amorphous Si2N2O with 1.7 NH2, 3.4 OH and 3.4 NH per nm², etch step (*N)(*O)2Si(NH2) + HF(g) + H2O(g) → (*O)2SiF(NH2) + *NH + H2O(g) (HF breaking the Si-N back bond, with H2O as the proton's relay), at the Si that starts bonded to O at 1.63, O at 1.64, N at 1.71 and N at 1.72 Å, whose 1.72 Å bond breaks, 1.18 nm² cell by r²SCAN+rVV10 (remark: its edge-sharing tetrahedra may be unusually reactive; one patch of a glass that a learned potential made; one site of one small amorphous model; the surface is metastable, as it has a lower form) -> d(Si–F) of the new bond in the product 1.61 angstrom, d(N–H) of the new bond in the product 1.01 angstrom
(101) α-cristobalite SiO2 bearing 4.9 CH3 groups bonded to Si per nm², etch step (*O)3Si(CH3) + HF(g) + HF(g) → (*O)2SiF(CH3) + *OH + HF(g) (HF breaking the Si-O back bond, with a second HF as the proton's relay), simulation cell of 1.63 nm² by r²SCAN+rVV10 -> d(Si–F) of the new bond in the product 1.62 angstrom, d(O–H) of the new bond in the product 0.96 angstrom